DFT results

Compound, System, Theory, Remark, Result
bare tungsten(110), "reaction [C6H5N]H* + SiH2(NEt2)2 → [C6H5N]SiH2(NEt2)* + HNEt2 (SiH2(NEt2)2 = bis(diethylamino)silane) at a full inhibitor layer of aniline (bound by aniline → C6H6N* + ½ H2; 2.7 per nm²), supercell area 1.48 nm², p_gas = 10 Pa", transition-state theory on r2SCAN+rVV10, not checked against measurements; an unconfirmed saddle; the separated products may be too high; with estimated vibrations, "log10 of the net rate per site in s⁻¹ at 150 °C, ignoring competing reactions -11.6; log10 of the net rate per site in s⁻¹ at 250 °C, ignoring competing reactions -9.9; log10 of the net rate per site in s⁻¹ at 350 °C, ignoring competing reactions -8.7"
amorphous SiO2 surface with an OH density of 4.1 nm⁻², "reaction Si(OH)(OtBu)3 → C12H27O4Si* + H* (by O-H scission; Si(OH)(OtBu)3 = tris(tert-butoxy)(hydroxy)silane) at a full inhibitor layer of (dimethylamino)trimethylsilane (bound by SiMe3(NMe2) + H* → SiC3H9* + C2H7N; 2.8 per nm²), less one molecule per cell,, supercell area 1.45 nm², p_gas = 10 Pa", transition-state theory on HSE06-D3(BJ)//r2SCAN+rVV10, not checked against measurements; one patch of a glass that a learned potential made; the slab has a lower form; with estimated vibrations, "log10 of the net rate per site in s⁻¹ at 150 °C, ignoring competing reactions -13.5; log10 of the net rate per site in s⁻¹ at 250 °C, ignoring competing reactions -11.6; log10 of the net rate per site in s⁻¹ at 350 °C, ignoring competing reactions -10.5"
amorphous HfO2 surface with an OH density of 6.7 nm⁻², "reaction Hf(NEtMe)4 → HfC12H32N4(H)* (in which the surface's O-H bond parts, with what it took from the surface in brackets; Hf(NEtMe)4 = tetrakis(ethylmethylamido)hafnium), 1.19 nm² supercell", r2SCAN+rVV10, not checked against measurements; one patch of a glass that a learned potential made, "reaction energy with the products still adsorbed, referenced to the separated reactants -2.88 eV"
bare (100) face of TiN, "reaction [C4H9S]* + InMe3 → Me* + [C4H9S]InMe2 (InMe3 = trimethylindium) at a full inhibitor layer of butanethiol (bound by BuSH → C4H9S* + ½ H2; 5.6 per nm²), less one molecule per cell,, supercell area 1.78 nm², p_gas = 10 Pa", transition-state theory on r2SCAN+rVV10, "not checked against measurements; from a constrained structure, not a true saddle; the products lie above the transition state; the reference layer relaxed to a lower form; the top may be a constrained point on the way into the layer; with estimated vibrations", log10 of the reaction probability at 250 °C -10.2
bare ruthenium(0001), "bis(1-dimethylamino-2-propoxo)copper adsorbed, 1.57 nm² supercell", r2SCAN+rVV10, the adsorbed molecule has a nearly broken bond, "adsorption energy of the intact molecule, negative when bound -4.49 eV"
bare copper(111), "reaction Ru(chd)(CO)3 → Ru(CO)3* + chd* (Ru(chd)(CO)3 = tricarbonyl(1,3-cyclohexadiene)ruthenium) at a full inhibitor layer of 3-hexyne (bound by hexyne → C6H9* + ½ H2; 2.7 per nm²), less one molecule per cell,, 1.48 nm² supercell", rev-vdW-DF2//r2SCAN+rVV10, "not checked against measurements; the inhibitors move aside, over an unknown barrier; the top may be a constrained point on the way into the layer", "transition-state energy referenced to the reactants at infinite separation -0.16 eV; change in transition-state energy due to the inhibitor (inhibited − uninhibited, most favorable site on each) 0.36 eV"
(2×1) oxygen-covered Mo(110) surface (½ ML in threefold sites), "tricarbonyl(trimethylenemethane)ruthenium adsorbed on a full inhibitor layer of butanethiol (bound by BuSH → C4H9S* + ½ H2; 5.0 per nm²), less one molecule per cell,, 1.82 nm² supercell", rev-vdW-DF2//r2SCAN+rVV10, not checked against measurements; the reference layer relaxed to a lower form, "adsorption energy of the intact molecule, negative when bound -0.38 eV"